Ga4SeS3 [Cm], sheet, 2 layers
functional: HSE03
remark: doubtful
electron affinity (EA): 3.62 eV

monoclinic TiZrO4 [#12], (100) facet, 10.1 Å slab
functional: DFT (PBEsol)
electron affinity (EA): 4.03 eV

SiO2 [C2221], (110) surface, 13.0 Å film
functional: PBE0@PBE
electron affinity (EA): 3.56 eV
lab value: SiO2 (amorphous): electron affinity 0.9 eV (298 K)

rhombohedral AlYO3 [#167], (11-20) facet, 8.0 Å slab
functional: WC
electron affinity (EA): 2.44 eV